## 4H-SiC (space group P63mc), Mg on Si's site next to vanadium (V, which isn't a vacancy) on Si's site, 4H polytype, charge 0, spin 1/2, on the hexagonal site of Si and the quasi-cubic site of Si, about C1 symmetry, nucleus: C with 3 Si at 1.82 to 1.83 Å and 1 Mg at 2.08 Å, 3.43 Å from the atom with the most spin
DD-PBE0 on HSE06 geometries results
¹³C Fermi contact term a: 14.3 MHz
axial component b of the carbon-13 hyperfine tensor (A∥ = a + 2b): 16.4 MHz
spin density integrated over the atom's Voronoi cell: 0.161 electrons

## cubic C (space group Fd-3m), substitutional yttrium (YC), charge 0, spin 1/2, about Cs symmetry, nucleus: C with 4 C at 1.49 to 1.59 Å and 1 Y at 2.43 Å, 1.49 Å from the atom with the most spin, mean of 2 alike
DD-PBE0 on HSE06 geometries results
¹³C Fermi contact term a: -12.5 MHz
axial component b of the carbon-13 hyperfine tensor (A∥ = a + 2b): 1.21 MHz
spin density integrated over the atom's Voronoi cell: 0.001 electrons